First-principles data

Formula  Space group  Case  Functional  Remark  Result
GaTe  -  sheet  HSE06@PBE  -  calculated E$_{g}$^dir 2.726 eV
hexagonal NbTlC$_{2}$  P6$_{3}$mc  -  GGA-PBE  -  ΔH$_{f}$ 0.80 eV per atom
MnSi  P63/mmc  started as wurtzite  r2SCAN meta-GGA  doubtful: it includes the strain energy of another functional's geometry  structural energy difference relative to the P213 form 575.8 meV per atom
Nb$_{2}$CGa MAX phase  -  -  MACE-MPA-0 (machine-learned potential)  -  ΔH$_{f}$ -0.56 eV per atom